Al+P co-substituted Hf₀.₅Zr₀.₅O₂ with the tetragonal P42/nmc structure (cation-site fractions: 6.25% Al, 6.25% P), relaxed lattice parameters and positions (zero stress), one Hf₁₄Zr₁₄Al₂P₂O₆₄ SQS, no configurational averaging / r2SCAN+rVV10 (remark: the tetragonal cell is distorted, and is tetragonal only on average) / Bader charge of Al (average): 2.59 e / Bader charge of Hf (average): 2.73 e / Bader charge of Zr (average): 2.70 e / Bader charge of P (average): 3.87 e / Bader charge of O (average): -1.39 e
wurtzite AlN alloyed with Zn and Zr at 16.7% and 16.7% of the cation sites, respectively, (0001) thin film under 0% biaxial strain, one quasirandom Al₃₂Zn₈Zr₈N₄₈ supercell / r2SCAN+rVV10 / Bader charge of Al (average): 2.50 e
layered hexagonal (held flat) Al0.75Sc0.25N with Zn on 4.17% of the cation sites and Si on 4.17% of the cation sites, stress-free, one quasi-random Al32Sc12Si2Zn2N48 cell / r2SCAN+rVV10 / Bader charge of Al (average): 2.52 e / Bader charge of Si (average): 3.13 e / Bader charge of Sc (average): 1.88 e / Bader charge of Zn (average): 1.12 e / Bader charge of N (average): -2.32 e